First-principles data

Compound  Symmetry  Case  Method  Remark  Result  measured
monoclinic Ag₂ZnSnSTe₃  Cm, No. 8  (001) biaxial strain, ε = +1%  DFT (PBEsol)  -  power reflection coefficient at 589 nm 28.79 %; n at 589 nm 3.111; k at 589 nm 0.759; n at 193 nm 1.462; k at 193 nm 2.084  -
tetragonal UCo₂Si₂  P4/nmm, No. 129  -  DFT (PBEsol)  -  power reflection coefficient at 589 nm 59.12 %; n at 589 nm 2.840; k at 589 nm 3.611; n at 193 nm 2.295; k at 193 nm 1.947; lowest ω_opt(Γ) (< 0 if imaginary) 60.27 cm⁻¹  -
orthorhombic YMoN₃  Ama2, No. 40  -  DFT (PBEsol)  doubtful: two programs disagree under PBEsol  power reflection coefficient at 589 nm 33.68 %; k at 589 nm 0.713  -
simple hexagonal Si  P6/mmm  started as Cmcm  PBEsol+D3  doubtful: differences from other cells or methods may come from unequal k-meshes, smearings or other settings  power reflection coefficient at 589 nm 69.99 %; n at 589 nm 4.979; k at 589 nm 5.532  Si (diamond, Fd-3m): refractive index = 3.4 (300 K)
B2 TiRu  Pm-3m, No. 221  -1.5% uniaxial deformation along [111]  WC  -  power reflection coefficient at 589 nm 58.96 %; n at 589 nm 5.044; k at 589 nm 3.554; n at 193 nm 0.859; k at 193 nm 2.642  -
tetragonal WMo₄Si₃  I4/mcm, No. 140  [100]–[001] shear strain: +2.25%  mBEEF  -  power reflection coefficient at 589 nm 51.35 %; n at 589 nm 3.672; k at 589 nm 2.892; n at 193 nm 2.263; k at 193 nm 2.173  -
rhombohedral graphite (C)  -  +0.5% uniaxial deformation along [11-20]  rev-vdW-DF2  -  power reflection coefficient at 589 nm 28.18 %; n at 589 nm 2.579; k at 589 nm 1.247; n at 193 nm 0.947; k at 193 nm 0.416  unstrained C (diamond, Fd-3m): refractive index = 2.4 (293 K)
tetragonal Ti₂Co₃Ni₂Al₃  P4mm, No. 99  at 8 GPa  DFT (PBEsol)  -  power reflection coefficient at 589 nm 49.99 %; n at 589 nm 3.096; k at 589 nm 2.826; n at 193 nm 1.601; k at 193 nm 2.266  -
MgHfNbAg  P4mm  -  TM  -  power reflection coefficient at 589 nm 60.88 %; n at 589 nm 2.475; k at 589 nm 3.637; n at 193 nm 1.226; k at 193 nm 2.012  -
cubic Hf₃Sn  Pm-3m, No. 221  -  DFT (PBEsol)  doubtful: two programs disagree under PBEsol  power reflection coefficient at 589 nm 52.06 %; k at 589 nm 2.955; n at 193 nm 1.719  -
MnCo2Ge  Fm-3m  +1.6% biaxial strain in the (001) plane, other dimensions held  DFT (PBEsol)  -  power reflection coefficient at 589 nm 58.86 %; n at 589 nm 4.364; k at 589 nm 3.695; n at 193 nm 2.143; k at 193 nm 1.982  -
CrB-type NbB  Cmcm, No. 63  -  DFT (PBEsol)  -  power reflection coefficient at 589 nm 53.15 %; n at 589 nm 3.232; k at 589 nm 3.112; n at 193 nm 2.032; k at 193 nm 2.397  -
trigonal Al₂B₆N₅P₃  P3m1, No. 156  +2% uniaxial deformation along [1-100]  DFT (PBEsol)  -  power reflection coefficient at 589 nm 23.85 %; n at 589 nm 2.908; k at 589 nm 0.046; n at 193 nm 3.062; k at 193 nm 1.598  -
orthorhombic Pt₅Cd  Cmmm, No. 65  -  DFT (PBEsol)  -  power reflection coefficient at 589 nm 70.06 %; n at 589 nm 2.211; k at 193 nm 1.611  -
Au2Cu  Fmmm  I4mm order  DFT (PBEsol)  doubtful: two programs disagree under PBEsol  power reflection coefficient at 589 nm 63.45 %; n at 589 nm 1.389; n at 193 nm 1.475  -
CuAl2-type Cr₂B  -  -1% uniaxial deformation along [001]  r2SCAN meta-GGA  -  power reflection coefficient at 589 nm 60.54 %; n at 589 nm 3.613; k at 589 nm 3.917; n at 193 nm 1.328; k at 193 nm 2.540  -